## LaMgCu10 (space group Pmmm)
r²SCAN results
N(E_F): 0.39 per eV per atom

## Cs3K2AgCl6 (space group C2/m)
r2SCAN+rVV10 results
energy above the convex hull: 67 meV per atom
cohesive energy: 3.25 eV atom⁻¹
mass density: 3.35 g/cm³

## NbPt12Al3 (space group P4/mmm)
r²SCAN results
reflectance at a wavelength of 450 nm: 63 %
reflectance at a wavelength of 550 nm: 63 %
reflectance at a wavelength of 633 nm: 59 %
reflectance at a wavelength of 650 nm: 59 %

## MgMnCu4 (space group F-43m)
r²SCAN results
ΔE_f: -0.07 eV atom⁻¹

## Ba6Ag3O (space group Cmc21)
r²SCAN results
Bader volume averaged over Ba sites: 38.7 Å³
Bader volume averaged over Ag sites: 56.0 Å³
Bader volume averaged over O sites: 19.8 Å³

## C6H16N2O7P2Zn (space group P-1)
r2SCAN+rVV10 results
second-order elastic constant C45: -0.9 GPa
second-order elastic constant C46: -1.0 GPa
second-order elastic constant C56: 8.4 GPa

## AgGaSeS (space group Cc)
r²SCAN results
second-order elastic constant C46: -2.2 GPa

## Ag2GeTe3 (space group Cmc21)
r2SCAN+rVV10 results
second-order elastic constant C11: 65.1 GPa
second-order elastic constant C12: 38.4 GPa
second-order elastic constant C13: 33.0 GPa
second-order elastic constant C22: 65.7 GPa
second-order elastic constant C23: 32.5 GPa
second-order elastic constant C33: 76.9 GPa

## Y4SbPTe2 (space group P2/m)
r2SCAN+rVV10 results
second-order elastic constant C46: 21.3 GPa

## Ba8PdN2 (space group C2/m)
r2SCAN+rVV10 results
total magnetic moment per atom: 0.04 Bohr magnetons per atom

## ZnFeF5 (space group P-1)
r2SCAN+U results
mean atoms-in-molecules (AIM) charge on Zn: 1.56 e
mean atoms-in-molecules (AIM) charge on Fe: 2.17 e
mean atoms-in-molecules (AIM) charge on F: -0.75 e

## Ni2ZnGa (space group P4/mmm)
r²SCAN results
first-neighbor distance r(Ni–Ga): 2.49 angstrom
first-neighbor distance r(Ni–Zn): 2.49 angstrom

## Mn2Ga2Sn (space group C2/m)
r²SCAN results
mean atoms-in-molecules (AIM) charge on Mn: 0.29 e
mean atoms-in-molecules (AIM) charge on Ga: -0.15 e
mean atoms-in-molecules (AIM) charge on Sn: -0.28 e

## Cd(H2PO3)2·H2O (space group P-1)
r2SCAN+rVV10 results
n(O 2p) per atom summed over filled states: 5.1
band center ε_2p − E_VBM of occupied O states: -2.70 eV

## CsLiOs2O8 (space group C2/m)
r²SCAN results
first-neighbor distance r(Os–O): 1.73 angstrom
first-neighbor distance r(Li–O): 2.05 angstrom
first-neighbor distance r(Cs–O): 3.12 angstrom

## BiHfIrO6 (space group P-31c)
r²SCAN results
mean atoms-in-molecules (AIM) charge on Bi: 2.10 e
mean atoms-in-molecules (AIM) charge on Hf: 2.70 e
mean atoms-in-molecules (AIM) charge on Ir: 2.00 e
mean atoms-in-molecules (AIM) charge on O: -1.13 e